Simulation summary

formula & symmetry & case & functional & remark & specific surface energy [J/m²] & observed \\
\hline
B2 Fe1 Ni1 (010) & Amm2 & 4.4 Å film & DFT-PBE & - & 2.93 & - \\
Cd1 Hg1 Se1 Te1 (11-20) & P3m1 & 6.7 Å film & DFT (LDA) & doubtful: it includes the strain energy of another functional's geometry & 0.28 & - \\
NiCuAl3 & P3m1 & (11-20) surface, 8.1 Å film & MACE-MPA-0 (machine-learned potential) & - & 1.34 & - \\
InAs & Pa-3 & (001) surface, 11.1 Å film & DFT-PBE & doubtful: it includes the strain energy of another functional's geometry & 0.35 & InAs (F-43m): surface energy 0.43 J/m² (single crystal, (110) face, indentation) \\
alpha-quartz germanium dioxide (0001) & P3$_2$21 & 7.7 Å film & DFT (LDA) & doubtful: it includes the strain energy of another functional's geometry & 0.83 & - \\
CuPt-ordered GaAlAs$_2$ (11-20) & R3m & 4.1 Å film & DFT (r2SCAN) & doubtful: it includes the strain energy of another functional's geometry & 0.63 & - \\
Nb & Im-3m & (111) surface, 5.6 Å film & DFT (LDA) & - & 2.72 & Nb (Im-3m): mean surface energy 2.21 J/m² (at melting point, in vacuum, zero creep) \\
ZrTiO$_4$ (zirconium titanate) & I-4m2 & (100) slab, 7.8 Å film & PET-MAD-S 1.6+D3(BJ) (machine-learned potential) & - & 0.95 & - \\
theta-alumina (001) & - & 10.9 Å film & MACE-MPA-0+D3(BJ) (machine-learned potential) & - & 1.74 & Al2O3 (phase not stated): mean surface energy 0.905 J/m² (face) \\
Ti$_2$C (dititanium carbide) & Fd-3m & (001) slab, 4.3 Å film & DFT-PBE & - & 1.86 & - \\
rutile hafnium oxide (001) & P4$_2$/mnm & 8.0 Å film & DFT-PBEsol & - & 2.17 & - \\
Ir1 Ru1 (110) & P4/mmm & 7.6 Å film & DFT-PBEsol & - & 3.48 & - \\